Simulation summary

r2SCAN gives trigonal ordered Ga$_{0.75}$In$_{0.25}$Sb (No. 156) a mean atomic volume of 30 Å³ per atom.
PBE predicts that Hf10CoSb5 (I422) has a mean atomic volume of 21 Å³ per atom.